According to GFN1-xTB (tight binding), 3C-SiC in F-43m (at 10 GPa) has a conduction-band effective mass of 0.42 m₀. Measurements on SiC (cubic, F-43m) at ambient pressure find an electron mass of 0.345 m_e (average mass at X valley).